DFT results

When Mg4HfZrTi2O12 (R3) is calculated with TPSS, the hole conductivity effective mass (directional harmonic mean) is 3.177 mₑ.